Calculated properties

Within DFT (LDA), the Ni-Ag-Cu compound NiAgCu₄ (Pm) is found to have a mean density of states in a window of roughly ±0.2 eV centred on EF of 0.383 states/eV per atom.
Sr₂HfNbO₆ (strontium hafnium niobium oxide) (P4/mmm) was studied in DFT-PBEsol, where its mean density of states in a window of roughly ±0.2 eV centred on EF equals 0.239 states/eV per atom.
Within DFT (LDA), the Al-W-Mo-Ni compound AlWMoNi (F4̄3m) is found to have a mean density of states in a window of roughly ±0.2 eV centred on EF of 0.849 states/eV per atom and an average band velocity magnitude at EF of 3.053 10⁵ m/s.
C54 TiSi₂ (+2% biaxial strain in the (001) plane) was studied in DFT (r2SCAN), where its mean density of states in a window of roughly ±0.2 eV centred on EF equals 0.344 states/eV per atom.
Within DFT-PBEsol, Ti2AlGaO6 (R3) (+3% biaxial strain in the (0001) plane, other dimensions held) is found to have a mean density of states in a window of roughly ±0.2 eV centred on EF of 0.477 states/eV per atom, an electron spin polarization in an energy window around EF of 97.03 %, a largest on-site spin moment of 0.873 μB, a total energy per atom referenced to zero strain of 24.17 meV/atom and a mean in-plane stress σ∥ (positive = tensile) of 11.96 GPa.
Within DFT-PBEsol, Zr₂Ti₃N₅ (zirconium titanium nitride) (C2/m) (+3% uniaxial strain along [001], other dimensions held) is found to have a mean density of states in a window of roughly ±0.2 eV centred on EF of 0.412 states/eV per atom, a total energy per atom referenced to zero strain of 12.75 meV/atom and a uniaxial stress (tension positive) of 13.09 GPa.
SnPtS₂Se₂ (C2/m) was studied in PBE+D3(BJ), where its mean density of states in a window of roughly ±0.2 eV centred on EF equals 0.061 states/eV per atom.
Within vdW-DF2, ReMoO₆ (rhenium molybdenum oxide) (P4mm) is found to have a mean density of states in a window of roughly ±0.2 eV centred on EF of 0.191 states/eV per atom, a Voigt–Reuss–Hill shear modulus of 82.50 GPa, a VRH-averaged elastic modulus E of 211.8 GPa, a single-crystal elastic constant C11 of 309.8 GPa, a single-crystal elastic constant C12 of 189.2 GPa and a single-crystal elastic constant C13 of 97.98 GPa.
Within DFT (LDA), HfTaC2 (R-3m) is found to have a mean density of states in a window of roughly ±0.2 eV centred on EF of 0.288 states/eV per atom and an average band velocity magnitude at EF of 7.198 10⁵ m/s.
the Ag-Cu-Ni-Sn compound Ag₃Cu₂NiSn₂ (Pm) was studied in DFT-PBEsol, where its mean density of states in a window of roughly ±0.2 eV centred on EF equals 0.358 states/eV per atom.
KBiRu2O6 (Imm2) (-3% uniaxial strain along [001]) was studied in DFT-PBEsol, where its mean density of states in a window of roughly ±0.2 eV centred on EF equals 0.584 states/eV per atom, its electron spin polarization in an energy window around EF equals -11.29 %, its largest on-site spin moment equals 1.051 μB, its total energy per atom referenced to zero strain equals 5.187 meV/atom and its uniaxial stress (tension positive) equals -4.298 GPa.
Within AM05, Co₄GeSi (P6̄m2) is found to have a mean density of states in a window of roughly ±0.2 eV centred on EF of 1.067 states/eV per atom.
the Co-Hg-Pb compound CoHgPb₄ (I422) was studied in DFT-PBEsol, where its mean density of states in a window of roughly ±0.2 eV centred on EF equals 0.867 states/eV per atom, its electron spin polarization in an energy window around EF equals -49.51 % and its largest on-site spin moment equals 1.194 μB.
the Cr-Fe-Pt-Ni compound CrFePtNi (P4mm) (on the lattice of MoFePtNi) was studied in LAK, where its mean density of states in a window of roughly ±0.2 eV centred on EF equals 0.775 states/eV per atom, its average band velocity magnitude at EF equals 3.348 10⁵ m/s, its electron spin polarization in an energy window around EF equals -1.17 % and its largest on-site spin moment equals 3.282 μB.
Within DFT-PBEsol, HfWC (hafnium tungsten carbide) (P3m1) is found to have a mean density of states in a window of roughly ±0.2 eV centred on EF of 0.358 states/eV per atom, an average band velocity magnitude at EF of 2.246 10⁵ m/s, a direction-averaged ωp of 1.586 eV, an unscreened plasma energy in the basal plane of 1.550 eV, a bare c-axis plasma frequency ωp,c of 1.655 eV and a (ρλ)_avg over directions of 51.26 10⁻¹⁶ Ω m².
Within DFT (LDA), VSSe (P3m1) (+0.8% biaxial strain in the (0001) plane) (remark: doubtful) is found to have a mean density of states in a window of roughly ±0.2 eV centred on EF of 0.808 states/eV per atom and a largest on-site spin moment of 0.002 μB.